FeCo2Pt [P4/mmm] by MACE-MPA-0 (machine-learned potential) -> formation energy -0.10 eV/atom
trigonal Sn4 Te10 V1 [P-3m1, #164] by DFT-LDA (remark: doubtful: it includes the strain energy of another functional's geometry) -> formation energy -0.07 eV/atom
FeCo10Ni [Pmm2] by r²SCAN (remark: doubtful: it includes the strain energy of another functional's geometry) -> formation energy 0.01 eV/atom
tetragonal Al4 Lu1 Nb2 [I4/mmm, #139] by OFR2 (remark: doubtful: it includes the strain energy of another functional's geometry) -> formation energy -0.43 eV/atom